Simulation summary

tantalum tungsten nitride (Ta₇WN₈) (P3̄m1)
functional: MACE-MPA-0 (machine-learned potential)
remark: doubtful
energy of mixing from WN and TaN in the P63mc structure: 1.519 meV/atom